DFT results

Within LDA, α-cristobalite silica [P4₁2₁2, #92] is found to have an E − E(P6422) of -0.91 meV/atom.

titanium dioxide (TiO₂) [P3₂21, #154] was studied in SevenNet-l3i5 (machine-learned potential), where its E − E(P6422) equals 0.11 meV/atom.

Within PET-OMat-S (machine-learned potential), chromium disilicide (CrSi₂) [Fm3̄m, #225] is found to have an E − E(P6422) of 502.4 meV/atom.

NbSi2 [Fm-3m] was studied in r²SCAN+rVV10 (remark: doubtful: it includes the strain energy of another functional's geometry), where its E − E(P6422) equals 949.4 meV/atom.

rutile tin dioxide [P4₂/mnm, #136] was studied in MACE-MPA-0 (machine-learned potential), where its E − E(P6422) equals -388.3 meV/atom.

alpha-tungsten disilicide was studied in GGA-PBEsol (remark: doubtful: it includes the strain energy of another functional's geometry), where its E − E(P6422) equals -66.66 meV/atom.

Within PW91, carbon dioxide (CO₂) [P6₂22, #180] is found to have an E − E(P6422) of 0.00 meV/atom.